Formula & Space group & System & Method & Surface energy per unit area [J m-2] \\
\hline
Ba2SrSb2(010) surface & P21/c & Ba-terminated, with Ba and Sr beneath & r2SCAN+rVV10 & 0.62 \\
GaSbS3(111) surface & Pnma & terminated by S (out of GaS), with GaS, SbS, Ga (out of GaS) and S beneath & r2SCAN+rVV10 & 0.37 \\
Cs(110) surface & Im-3m & Cs-terminated, with Cs beneath & r2SCAN meta-GGA & 0.07 \\
BaCr(PO4)2(100) surface & C2/m & O-terminated, with O beneath & r2SCAN meta-GGA & 0.80 \\
ZnSe2O5 & Pbcn & (010) surface, ending in ZnO3 over 2 Se & r2SCAN meta-GGA & 0.47 \\
Ta6Mo5Mn(001) surface & Immm & Ta2Mo2-terminated, with Ta2MoMn beneath & r2SCAN meta-GGA & 2.97 \\
monoclinic MnSb2S4 & C2/m & (100) surface, ending in Sb over 2 S & r2SCAN+rVV10 & 0.42 \\
LaSeCl(001) surface & Pnma & Cl-terminated, with La beneath & r2SCAN+rVV10 & 0.78 \\